{"compound": "Ni2MnTe3", "space_group": "P21/m, monoclinic", "method": "r2SCAN+rVV10", "enthalpy of formation [eV per atom]": -0.3}
{"compound": "Ag2ZnSnS4", "space_group": "I-42m", "system": "(001) surface", "method": "r2SCAN+rVV10", "semi-local DFT electron affinity (EA) [eV]": 4.51, "semi-local DFT ionization potential (IP) [eV]": 5.16}
{"compound": "Ag2TiTe3", "space_group": "C2/m, monoclinic", "system": "H_{i} center", "method": "r2SCAN+rVV10, against HSE06's band edges", "min(ET − EV, EC − ET) for the deepest defect level [eV]": 0.11, "donor ionization energy [eV]": 0.57, "acceptor level above the VBM [eV]": 0.11, "ΔE_form(H_i, q = +1) at the VBM [eV]": 1.60}
{"compound": "Ag4SnSe5", "space_group": "P-1", "method": "r2SCAN+rVV10", "volume [Å3/atom]": 24}
{"compound": "Er2Fe3Si5", "space_group": "P4/mnc, tetragonal", "method": "r2SCAN", "remark": "4f moments left out; the magnetic order is undecided", "magnetic moment [Bohr magnetons per atom]": 0.0}
{"compound": "ordered Zr0.75Ti0.25Mo2O8", "space_group": "C2, monoclinic", "method": "r2SCAN", "electronic contribution to the dielectric constant from r2SCAN": 4.79}
{"compound": "ZrCl (zirconium monochloride)", "space_group": "R-3m, rhombohedral", "method": "r2SCAN+rVV10", "enthalpy of formation [eV per atom]": -1.6, "lab value": "formation enthalpy = -1.37 eV/atom (single crystal, 298.15 K)"}
{"compound": "CsCu3S2", "space_group": "P-3m1, trigonal", "method": "r2SCAN", "magnetic moment [Bohr magnetons per atom]": 0.0}
{"compound": "weberite-type Ho3TaO7", "method": "r2SCAN", "G-modulus [GPa]": 91, "Young modulus [GPa]": 229}
{"compound": "CaCu2O4", "space_group": "I41/a, tetragonal", "method": "DD-r2SCANH with spin-orbit coupling", "theoretical band-gap energy [eV]": 2.1}
{"compound": "Ca3Hg", "space_group": "Pnma, orthorhombic", "method": "r2SCAN", "incompressibility [GPa]": 25}
{"compound": "CuZn2GaS4", "space_group": "Cm", "method": "derived from HSE06, and from the study of doping limits (r2SCAN, against HSE06's band edges)", "energy difference between the n-type and p-type doping limits [eV]": 1.05}
{"compound": "CrBe7Sn8Sb16", "space_group": "I-4, tetragonal", "method": "HSEsol", "largest site-resolved magnetic moment [Bohr magnetons]": 3.72, "volume magnetization μ0M [T]": 0.05}
{"compound": "Ba2AuScO4", "space_group": "P4/mmm, tetragonal", "method": "HSE06 with spin-orbit coupling where it matters, at 300 K", "n-type DOS effective mass md* at the HSE06 level [m_0]": 2.08}
{"compound": "Ca7Cu16ZnS16", "space_group": "C2, monoclinic", "method": "r2SCAN", "enthalpy of formation [eV per atom]": -1.0}
{"compound": "Cs4OBr2", "space_group": "I4/mmm, tetragonal", "method": "r2SCAN", "ρ_calc [g cm⁻³]": 3.88, "decomposition energy (negative if stable) [meV atom⁻¹]": 39, "cohesive energy [eV per atom]": 2.81}
{"compound": "Tb3WO6(BO3)", "space_group": "P63, hexagonal", "method": "r2SCAN", "ρ_calc [g cm⁻³]": 8.11, "decomposition energy (negative if stable) [meV atom⁻¹]": 3}
{"compound": "Tl16Hg7MoTe16", "space_group": "Cm, monoclinic", "method": "HSE06", "theoretical band-gap energy [eV]": 1.1}
{"compound": "I-Cu2MoS4", "space_group": "I-42m", "system": "Mo vacancy", "method": "the study of a defect in HSE06 (with r2SCAN+rVV10's lattice and size correction)", "donor level below the CBM (HSE06) [eV]": 1.73, "acceptor transition level of the defect above the valence band maximum (HSE06) [eV]": 1.07, "deepest defect energy level above the VBM or below the CBM, whichever is closer (DFT-HSE06) [eV]": 0.92}
{"compound": "Tb2NiRh2", "space_group": "Cmce, orthorhombic", "system": "(131) surface plane, non-spin-polarized", "method": "r2SCAN", "work function Φ [eV]": 3.5}
{"compound": "Ca3Co16SnO32", "space_group": "R3m, rhombohedral", "method": "r2SCAN+U", "magnetic moment [Bohr magnetons per atom]": 0.0}
{"compound": "ZrTa2C3", "space_group": "P-3m1, trigonal", "system": "(01-12) surface plane, slab: large", "method": "r2SCAN", "F adsorption energy (r2SCAN) [eV]": -1.508}
{"compound": "FeZr31N32", "space_group": "Pm-3m, cubic", "method": "r2SCAN", "volume [Å3/atom]": 12}
{"compound": "Ba2SeO5", "space_group": "I4mm, tetragonal", "method": "r2SCAN+rVV10", "volume [Å3/atom]": 17}
{"compound": "Li2Al2SiO6", "space_group": "Cc, monoclinic", "method": "HSE06", "magnetic moment [Bohr magnetons per atom]": 0.0}
{"compound": "LiRh2Bi", "space_group": "Fm-3m, cubic", "system": "(111) surface plane", "method": "r2SCAN", "E_surf [J/m²]": 1.0}
{"compound": "Ti3Cu2O", "space_group": "P4132", "method": "r2SCAN", "G-modulus [GPa]": 91, "Young modulus [GPa]": 229}
{"compound": "CaSnO3 (calcium tin oxide)", "space_group": "Pnma, orthorhombic", "method": "DD-r2SCANH with spin-orbit coupling", "theoretical band-gap energy [eV]": 5.4, "lab value": "band gap = 4.4 eV (orthorhombic perovskite)"}
{"compound": "LaNi2Si", "space_group": "Cmcm", "system": "slab: large", "method": "r2SCAN", "remark": "+4.13 eV on another face", "r2SCAN adsorption energy of C relative to that of O [eV]": 3.74}
{"compound": "RbYBr4", "space_group": "C2/c, monoclinic", "system": "(130) surface plane", "method": "r2SCAN+rVV10", "remark": "perhaps lowered by a distortion", "E_surf [J/m²]": 0.1}
{"compound": "Sn8(CNTe)(SCN)7F8", "space_group": "Cm, monoclinic", "method": "HSE06+D3", "volume [Å3/atom]": 20}
{"compound": "Ba2YInTe5", "space_group": "Cmc21, orthorhombic", "method": "the study of doping limits (r2SCAN, against HSE06's band edges)", "depth of the n-type pinning level below the bottom of the conduction band [eV]": -0.22, "VBM-referenced Fermi energy at the hole-doping limit [eV]": -0.09}